AuZnGa₄ (space group P222)
functional: r2SCAN
N(EF) with SOC: 0.31 per eV per atom

BaSrCa₂Au (space group P4/mmm)
functional: r2SCAN
zz component of the Ba electric-field-gradient tensor in its principal axis system: -7.12 ×10²¹ V/m²
quadrupole asymmetry parameter for barium: 0.00
abs(CQ) for Ba: 40.7 MHz
max. NQR freq. (Ba): 20.3 MHz
zz component of the Sr electric-field-gradient tensor in its principal axis system: -0.74 ×10²¹ V/m²
quadrupole asymmetry parameter for strontium: 0.00

K2Hg(BrO3)2(NO3)2 (space group Pnnm)
functional: r²SCAN shifted to the HSE06 gap
optical absorption edge at 1 μm⁻¹ (direct transitions only): 5.08 eV
calculated onset–gap separation (E_onset − E_gap): 0.88 eV
optical absorption edge at 10 μm⁻¹ (direct transitions only): 5.74 eV
α_direct at λ = 589 nm: 0.00 per μm
ideal PCE at 0.5 μm absorber thickness (direct transitions only): 0.0 %

MnCo₆Al₅ (space group Cmmm)
functional: r2SCAN
largest spin magnetic moment in an atom-centered sphere: 3.20 μ_B